Simulation summary

Calculations on TiPdSn (space group P6_3/mmc) with r2SCAN yield a computed bandgap of 0.00 eV.

With HSE06, we obtain for BaLa2SnO6 (space group R3) (uniaxial strain ∥ [0001]: +3%) a computed bandgap of 4.72 eV.

Calculations on GeSi2 (space group I-4m2) with r2SCAN yield a computed bandgap of 0.73 eV.

Calculations on Mg5S4Se (space group R3m) with PBEsol yield a computed bandgap of 2.61 eV.

Calculations on HfIr2Ga (space group Fmmm) with HSE06 yield a computed bandgap of 0.00 eV.

Calculations on HgCuSe2 (space group P3m1) with TASK yield a computed bandgap of 0.00 eV.

Calculations on LaCd2 (space group P6/mmm) with LDA+SOC yield a computed bandgap of 0.00 eV.

With r2SCAN, we obtain for La2ZrScGe2 (space group Immm) (at 8 GPa) a computed bandgap of 0.00 eV.

With TM, we obtain for Cs2AuPbF6 (space group Fm-3m) a computed bandgap of 0.00 eV.

With r2SCAN0, we obtain for Rb3Cl2Br (space group P-3m1) a computed bandgap of 6.61 eV.

With HSE06+D3, we obtain for AlBr2 (space group C2/m) (fixed GaBr2 cell) a computed bandgap of 3.67 eV.

Calculations on Ti2Rh4SiGe (space group Cmmm) (-0.75% biaxial strain in the (001) plane) with HISS yield a computed bandgap of 0.00 eV.

Calculations on CsRbZnS (space group F-43m) with WC yield a computed bandgap of 1.69 eV.

Calculations on In2Al2SbAs3 (space group P-4m2) with HSE06 yield a computed bandgap of 1.03 eV.

Calculations on InAlPAs (space group R3m) (+3% biaxial strain in the (0001) plane) with HSE06 yield a computed bandgap of 1.63 eV.

Calculations on lithium azide (LiN3) (space group C2/m) with HSE06 yield a computed bandgap of 5.04 eV.

With TASK, we obtain for chalcopyrite copper aluminium ditelluride (biaxially strained by -1.6% in the (001) plane) a computed bandgap of 2.31 eV. In the lab, unstrained CuAlTe2 (I-42d) shows a band gap of 2.06 eV (approximate).

Calculations on Ca6SeTe5 (space group C2/m) with HSE06 yield a computed bandgap of 2.38 eV.

With LDA, we obtain for ScIn2AlN4 (space group Cmmm) a computed bandgap of 1.20 eV.

Calculations on InGaSe3 (space group Cc) with HSEsol yield a computed bandgap of 1.76 eV.

With HSE06, we obtain for KLiZnTe2 (space group Cm) a computed bandgap of 1.68 eV.

With HSE06, we obtain for rhombohedral KNbO3 (space group R3m) (-0.75% uniaxial strain along [1-100]) a computed bandgap of 3.45 eV.

With HSE12, we obtain for ScPdAg (space group Cmcm) (on the lattice of ScPdZn) a computed bandgap of 0.00 eV.

With LDA, we obtain for Zn4As2IBr (space group I-4) a computed bandgap of 1.10 eV.

Calculations on Ti2Rh2Co3Ni (space group Fmmm) (+2.4% strain along the [001] axis, no transverse cell relaxation) with HISS yield a computed bandgap of 0.00 eV.

Calculations on Co2Sn3Pb (space group Fmm2) with HISS+SOC yield a computed bandgap of 0.00 eV.

Calculations on InGa2N2As (space group P3m1) (biaxially strained by +3.6% in the (10-10) plane) with HSE06 yield a computed bandgap of 0.00 eV.

With rVV10, we obtain for HPbOI (space group C2/m) a computed bandgap of 2.04 eV.

Calculations on Sn2O3 (space group P21/c) with HSE06 yield a computed bandgap of 2.05 eV.

With DD-PBE0, we obtain for m-hafnium(IV) oxide (biaxially strained by +2% in the (010) plane) a computed bandgap of 6.11 eV. Measurements on unstrained HfO2 (monoclinic, P21/c) find a band gap of 6.0 eV (approximate).

With r2SCAN+SOC, we obtain for Hf2RuN3 (space group Immm) a computed bandgap of 0.00 eV.

With HSE06, we obtain for Ca2GeTe2F2 (space group P-4m2) a computed bandgap of 1.37 eV.